compound & case & method & remark & result \\
\hline
amorphous 10:1:1 indium-gallium-zinc oxide & In atom (bonded to 5 O; 3.68 Å from the defect) at interstitial H (charge -1; as H on metal; nearest metals In at 1.8 Å, In at 2.0 Å, Ga at 3.2 Å, In at 3.3 Å and Zn at 3.5 Å) & HSE06 on r²SCAN geometries & such values missed their lab check, which had only other elements; a learned potential made the glass; usually not the lowest form at this charge & QCC C_Q for In-115 -174 MHz \\
amorphous 2:1:1 indium-gallium-zinc oxide & In atom (bonded to 5 O; 2.41 Å from the defect) at interstitial H (charge -1; as a hydroxyl; nearest metals In at 2.4 Å, In at 2.6 Å, Zn at 2.6 Å, In at 2.6 Å and In at 3.3 Å) & r²SCAN & such values missed their lab check, which had only other elements; a learned potential made the glass; it may ionize in a larger cell; metals trap two of the electrons, and in HSE06 such forms are almost never as stable as charge +1 & QCC C_Q for In-115 380 MHz; EFG asymmetry parameter η 0.30 \\
amorphous In-Ga-Zn oxide (In:Ga:Zn = 2:1:2) & In atom (bonded to 6 O at 2.11 to 2.30 Å), defect-free, quenched sample 3 & HSE06 on r²SCAN geometries & such values missed their lab check, which had only other elements; a learned potential made the glass & QCC C_Q for In-115 202 MHz \\
indium gallium oxide (amorphous, 3 In per 1 Ga) & In atom (bonded to 5 O at 2.05 to 2.24 Å), melt-quench model no. 2, without defects & LAK on r²SCAN geometries & such values missed their lab check, which had only other elements; a learned potential made the glass & QCC C_Q for In-115 -215 MHz \\
amorphous InGaZnO4 & In atom (bonded to 6 O; 3.10 Å from the defect) at interstitial H (charge +1; as a hydroxyl; nearest metals Ga at 2.4 Å, Zn at 2.5 Å, In at 2.7 Å, Ga at 2.8 Å and In at 3.1 Å) & r²SCAN & such values missed their lab check, which had only other elements; a learned potential made the glass & QCC C_Q for In-115 -239 MHz; EFG asymmetry parameter η 0.79 \\
amorphous In-Ga-Zn oxide (In:Ga:Zn = 3:2:1) & In atom (bonded to 6 O at 2.13 to 2.38 Å), defect-free, quenched sample 2 & LAK on r²SCAN geometries & such values missed their lab check, which had only other elements; a learned potential made the glass & QCC C_Q for In-115 157 MHz \\
amorphous 4:1:1 indium-gallium-zinc oxide & In atom (bonded to 5 O and 1 H; to 6 O without the defect; 1.90 Å from the defect) at an O vacancy holding two H (charge 0; as two H on metals; the missing O was bonded to 2 In, 1 Ga and 1 Zn; nearest metals Ga at 2.0 Å, In at 2.4 Å, Zn at 2.4 Å, In at 2.5 Å and In at 3.2 Å) & r²SCAN & such values missed their lab check, which had only other elements; a learned potential made the glass & QCC C_Q for In-115 173 MHz; EFG asymmetry parameter η 0.87 \\
amorphous In2O3 & In atom (bonded to 5 O; 2.94 Å from the defect) at an O vacancy (charge +2; the missing O was bonded to 3 In; nearest metals In at 2.5 Å, In at 2.7 Å, In at 2.8 Å, In at 2.9 Å and In at 3.6 Å) & HSE06 on r²SCAN geometries & such values missed their lab check, which had only other elements; a learned potential made the glass & QCC C_Q for In-115 199 MHz \\
amorphous In-Ga-Zn oxide (In:Ga:Zn = 5:1:6) & In atom (bonded to 5 O; to 6 O without the defect; 2.22 Å from the defect) at an O vacancy (charge 0; the missing O was bonded to 3 In; nearest metals In at 1.3 Å, In at 2.2 Å, In at 3.0 Å, Zn at 3.3 Å and In at 3.3 Å) & LAK on r²SCAN geometries & such values missed their lab check, which had only other elements; a learned potential made the glass; includes a lasting rearrangement of the glass & QCC C_Q for In-115 -203 MHz \\
amorphous 3:1:2 indium-gallium-zinc oxide & In atom (bonded to 6 O at 2.12 to 2.26 Å), melt-quench model no. 2, without defects & HSE06 on r²SCAN geometries & such values missed their lab check, which had only other elements; a learned potential made the glass & QCC C_Q for In-115 122 MHz \\
amorphous 1:3:6 indium-gallium-zinc oxide & In atom (bonded to 5 O at 2.08 to 2.63 Å), melt-quench model no. 2, without defects & LAK on r²SCAN geometries & such values missed their lab check, which had only other elements; a learned potential made the glass & QCC C_Q for In-115 240 MHz \\
amorphous In-Ga-Zn oxide (In:Ga:Zn = 4:2:3) & In atom (bonded to 4 O; 3.39 Å from the defect) at an O vacancy (charge +2; the missing O was bonded to 2 In, 1 Ga and 1 Zn; nearest metals In at 2.0 Å, Zn at 2.3 Å, Ga at 2.3 Å, In at 2.7 Å and In at 3.4 Å) & HSE06 on r²SCAN geometries & such values missed their lab check, which had only other elements; a learned potential made the glass; the structure isn't a minimum in HSE06 & QCC C_Q for In-115 -182 MHz \\
amorphous 3:1:1 indium-gallium-zinc oxide & In atom (bonded to 6 O at 2.06 to 2.30 Å), melt-quench model no. 2, without defects & LAK on r²SCAN geometries & such values missed their lab check, which had only other elements; a learned potential made the glass; the sign means little, as η is near 1 & QCC C_Q for In-115 192 MHz \\
indium zinc oxide (amorphous, 1 In per 3 Zn) & In atom (bonded to 5 O; 3.36 Å from the defect) at an O vacancy holding two H (charge 0; as two H on metals; the missing O was bonded to 1 In and 3 Zn; nearest metals Zn at 1.9 Å, Zn at 2.1 Å, Zn at 2.2 Å, In at 2.3 Å and Zn at 3.0 Å) & LAK on r²SCAN geometries & such values missed their lab check, which had only other elements; a learned potential made the glass & QCC C_Q for In-115 136 MHz \\
indium zinc oxide (amorphous, 5 In per 1 Zn) & In atom (bonded to 6 O; 3.93 Å from the defect) at interstitial H (charge +1; as a hydroxyl; nearest metals In at 2.6 Å, In at 2.7 Å, In at 2.7 Å, In at 2.8 Å and In at 3.0 Å) & HSE06 on r²SCAN geometries & such values missed their lab check, which had only other elements; a learned potential made the glass & QCC C_Q for In-115 238 MHz \\
indium gallium oxide (amorphous, 1 In per 1 Ga) & In atom (bonded to 5 O; 2.61 Å from the defect) at interstitial H (charge -1; as a hydroxyl; nearest metals Ga at 2.4 Å, In at 2.6 Å, Ga at 2.9 Å, Ga at 3.0 Å and Ga at 3.1 Å) & HSE06 on r²SCAN geometries & such values missed their lab check, which had only other elements; a learned potential made the glass; metals trap two of the electrons, and in HSE06 such forms are almost never as stable as charge +1; includes a lasting rearrangement of the glass & QCC C_Q for In-115 -220 MHz \\
amorphous 5:1:3 indium-gallium-zinc oxide & In atom (bonded to 6 O; 2.90 Å from the defect) at interstitial H (charge +1; as a hydroxyl; nearest metals Zn at 2.4 Å, In at 2.7 Å, In at 2.9 Å, In at 2.9 Å and In at 2.9 Å) & r²SCAN & such values missed their lab check, which had only other elements; a learned potential made the glass; includes a lasting rearrangement of the glass & QCC C_Q for In-115 -184 MHz; EFG asymmetry parameter η 0.34 \\
amorphous 1:3:2 indium-gallium-zinc oxide & In atom (bonded to 5 O; 2.98 Å from the defect) at interstitial H (charge +1; as a hydroxyl; nearest metals Ga at 2.4 Å, Zn at 2.5 Å, Ga at 2.9 Å, In at 3.0 Å and In at 3.0 Å) & LAK on r²SCAN geometries & such values missed their lab check, which had only other elements; a learned potential made the glass & QCC C_Q for In-115 222 MHz \\
indium zinc oxide (amorphous, 2 In per 1 Zn) & In atom (with a share of the trapped electrons; neighbours O at 2.09, 2.11 and 2.18 Å; nearest metal In at 3.06 Å; 2.81 Å from the defect) at interstitial H (charge -1; as a hydroxyl; nearest metals Zn at 2.5 Å, Zn at 2.6 Å, In at 2.6 Å, In at 2.6 Å and In at 2.8 Å) & r²SCAN & such values missed their lab check, which had only other elements; a learned potential made the glass; it may ionize in a larger cell; metals trap two of the electrons, and in HSE06 such forms are almost never as stable as charge +1; includes a lasting rearrangement of the glass & QCC C_Q for In-115 168 MHz; EFG asymmetry parameter η 0.57 \\